At the r2SCAN+rVV10 level, a (101)-oriented surface of orthorhombic SiPF7 [Pmn2_1, orthorhombic] shows a surface energy of 0.1 J/m2.
According to r2SCAN, tetragonal Ga2ZnGeN4 [I-4, tetragonal] (temperature: 300, grain: 20) has a lattice thermal conductivity in its best direction at 300 K by the Boltzmann equation in r2SCAN of 87.98 W/(m K), a mean lattice thermal conductivity with one isotope of each element at 300 K by the Boltzmann equation in r2SCAN of 98.04 W/(m K), a share of the heat-carrying phonons' scattering that is by four-phonon collisions at 300 K by the Boltzmann equation in r2SCAN of 3.3 %, a free path beyond which half of the heat is carried at 300 K by the Boltzmann equation in r2SCAN of 374.3 nm, a lattice thermal conductivity along a at 300 K by the Boltzmann equation in r2SCAN of 87.98 W/(m K) and a lattice thermal conductivity along b at 300 K by the Boltzmann equation in r2SCAN of 87.98 W/(m K).